{"formula": "reaction Sc(Me-amd)Cp2* → ScCp2* + Me-amd* on Al/Sc-terminated Al3Sc(111) precovered with 10.3 Sc per nm²", "case": "2.03 nm² cell, Me-amd: N,N'-dimethylacetamidinate", "xc": "harmonic transition-state theory on RPBE//rev-vdW-DF2", "remark": "the barrier may be far too high, as the path may not begin at the reactant's lowest pose; may be too fast, as any rise to the separated fragments isn't counted", "log10 of the reaction probability per collision from the gas (300 °C)": -7.2}
{"formula": "an O vacancy near the interface of Al2O3 on Al0.25Ga0.75N(0001)", "case": "1.1 Å into the amorphous Al2O3 from interface 1, the Ga face, (0001), of Al0.25Ga0.75N against Al2O3, total charge 0, reaction: the O vacancy + H2 → 2 H on its cations", "xc": "RPBE", "remark": "one path at one site in one model; a doubtful saddle; no saddle lies above both ends; not checked against measurements", "energy of the transition state relative to the neutral site alone and H2 in the gas [eV]": 1.53}
{"formula": "polar Pca2₁ phase of HfO2 with 3.12 cat.% Si and 3.12 cat.% Ce", "case": "stress-free, one quasi-random Hf30SiCeO64 cell, uniform polarization reversal with oxygen crossing the cation planes, through Pbcm", "xc": "r2SCAN+rVV10", "mean travel of the anions relative to the cations [Å]": 0.747, "effective charge of an anion over its travel [e]": -2.05}
{"formula": "amorphous In-Ga-Zn oxide (In:Ga:Zn = 1:2:1)", "case": "O atom (bonded to 2 Ga and 1 Zn; to 2 Ga and 2 Zn without the defect; 3.31 Å from the defect) at an O vacancy holding one H (charge +1; as H on metal; the missing O was bonded to 1 In, 1 Ga and 1 Zn; nearest metals Ga at 1.8 Å, Zn at 2.3 Å, In at 2.6 Å, Ga at 3.2 Å and Zn at 3.3 Å)", "xc": "r2SCAN", "remark": "such values missed their lab check; a learned potential made the glass", "quadrupole coupling C_Q of ¹⁷O [MHz]": 4.68, "field-gradient asymmetry η": 0.57}
{"formula": "amorphous In-Ga mixed oxide with a molar In-to-Ga ratio of 1:1", "case": "O atom (bonded to 3 Ga at 1.86 to 1.91 Å), defect-free, quenched sample 8", "xc": "LAK on r2SCAN geometries", "remark": "such values missed their lab check; a learned potential made the glass", "quadrupole coupling C_Q of ¹⁷O [MHz]": 6.12}
{"formula": "Si-Si scission by OH⁻(aq) (Si model cluster: SiF3-SiH2SiH3)", "case": "3 further explicit waters, etchant at 1 mol/L, associative path", "xc": "DLPNO-CCSD(T)/CBS//B3LYP-D4 plus ωB97M-V/SMD solvation", "remark": "this method missed its lab check", "Gibbs energy of the reactant complex relative to the separated reactants (25 °C) [kJ/mol]": 40.0, "Gibbs energy of the first intermediate relative to the separated reactants (adduct, 25 °C) [kJ/mol]": 27.8, "Gibbs energy of the second intermediate relative to the separated reactants (adduct, 25 °C) [kJ/mol]": -64.9, "Gibbs energy of the third transition state relative to the separated reactants (Si-Si breaks, 25 °C) [kJ/mol]": -1.3, "Gibbs energy of the third intermediate relative to the separated reactants (with the bond broken and a new group on the center, 25 °C) [kJ/mol]": -20.3, "Gibbs energy of the fourth transition state relative to the separated reactants (2 H transfers, 25 °C) [kJ/mol]": -15.4}
{"formula": "zincblende Si0.5Ge0.5", "sg": "F-43m", "case": "point defect Cr_i, an ordered alloy, charge +1, spin 5/2, about Td symmetry", "xc": "r2SCAN on HSE06 geometries", "net spin on all the Cr atoms [electrons]": 3.91, "net spin on all the Ge atoms [electrons]": 0.49, "net spin on all the Si atoms [electrons]": 0.59}
{"formula": "monoclinic ZrO2", "sg": "P21/c", "case": "Si on Zr's site next to Y on Zr's site, charge -1, atom: O with 1 Si at 1.64 Å, 1 Zr at 2.25 Å and 1 Y at 2.35 Å, 1.6 Å from the defect", "xc": "r2SCAN", "Bader charge of O (ground state) [e]": -1.51, "change in the Bader charge of O (from the perfect crystal) [e]": -0.21}
{"formula": "pristine Ru(0001)", "case": "C atom (bonded to 2 H, N and C; one of 4 alike) of intact adsorbed SiH2(NEt2)2, coverage 0.63 per nm²", "xc": "PBEsol ΔSCF on r2SCAN+rVV10 geometries", "remark": "its lab check passed, but had no case like this; at best metastable, as a reacted form is lower", "core-level C 1s binding energy (from the Fermi level, calibrated to one measured line) [eV]": 285.06}
{"formula": "reaction of ReF6 with HI to form ReF5I and HF in the gas phase", "xc": "CCSD(T)//ωB97X-D3(BJ)", "remark": "the same calculation in ωB97M-V missed its lab check on activation energies; strong spin-orbit coupling is left out; its basis overbinds saddles with such heavy atoms, so the barrier is probably too low", "activation enthalpy at 298 K (from separated reactants, doublet path) [kJ/mol]": 105.8}
{"formula": "rocksalt MgO", "case": "point defect Bi_Mg", "xc": "DD-RSH-CAM", "lowest stable charge [e]": -3}
{"formula": "Ta2Si", "sg": "I4/mcm", "case": "free-standing 0.65 nm diameter [110] nanowire, 18 atoms per repeat, as Ta12Si6, 300 K, current along the wire", "xc": "r2SCAN", "remark": "not checked against measurements; magnetic here, unlike the bulk, perhaps spuriously; gapped, so only thermal carriers conduct and the value is very unsure", "ballistic conductance [G₀]": 0.230, "ballistic conductance per cross-sectional area [×10¹⁵ S/m²]": 0.0539, "ratio to the bulk's ballistic conductance per area": 0.132, "ratio to the bulk's conductivity (at the same constant relaxation time)": 0.0836}
{"formula": "m-Hf0.5Zr0.5O2 (-111) slab in vacuum (P21/c, 6 cation layers)", "case": "Hf and Zr in alternate planes, with 2 H2O taken up on each face, doped with 1 La for Hf and 1 interstitial H per 44 Å² cell, dopants in the outermost cation layer at the face with the higher vacuum level before doping", "xc": "r2SCAN+rVV10", "remark": "not checked against measurements; sensitive to the arrangement of H", "mean change on doping in the bond vectors of cation layer 1 (counted from the face with the higher vacuum level before doping) [Å]": 0.36, "mean change on doping in the bond vectors of cation layer 2 (counted from the face with the higher vacuum level before doping) [Å]": 0.06, "mean change on doping in the bond vectors of cation layer 3 (counted from the face with the higher vacuum level before doping) [Å]": 0.02, "mean change on doping in the bond vectors of cation layer 4 (counted from the face with the higher vacuum level before doping) [Å]": 0.00, "mean change on doping in the bond vectors of cation layer 5 (counted from the face with the higher vacuum level before doping) [Å]": 0.00, "mean change on doping in the bond vectors of cation layer 6 (counted from the face with the higher vacuum level before doping) [Å]": 0.01}
{"formula": "elementary step Ir(CH2CHCH2)(CO)3* → Ir(CH2CHCH)(CO)3* + H* on CH2CHCH2-covered Ir(211) with 2.2 preadsorbed CH2CHCH2 per nm²", "case": "1.82 nm² cell", "xc": "harmonic transition-state theory on optB88-vdW//rev-vdW-DF2", "remark": "the same calculation in rev-vdW-DF2 missed its lab check on clean surfaces' barriers; it may split as it lands; may be too fast, as any rise to the separated fragments isn't counted", "log10 of the forward rate constant in s⁻¹ (200 °C)": 6.8, "log10 of the forward rate constant in s⁻¹ (300 °C)": 7.8, "log10 of the forward rate constant in s⁻¹ (400 °C)": 8.6}
{"formula": "wurtzite AlN", "sg": "P6_3mc", "case": "H_i-Ca_Al pair, charge 0, Cs symmetry, local vibrational mode: the 2nd highest of 3, a bend or wag of H across its bond to N", "xc": "r2SCAN", "share of the mode's kinetic energy (on the defect's H)": 0.90, "share of the mode's kinetic energy (on an N 1.02 Å from the defect's H)": 0.03, "angle of the motion from the c axis (for the defect's H) [degrees]": 19}
{"formula": "O vacancy near the interface of HfO2/SiO2 on Si(001) (model 2)", "case": "2.4 Å into the amorphous SiO2 from interface 3, the second interface of SiO2 with HfO2, at a site bonded to 2 Si", "xc": "TASK", "remark": "one site in one model; one charge is only metastable; the same calculation in HSE06 missed its lab check", "transition level above valence band of Si (+2/0) [eV]": -1.03}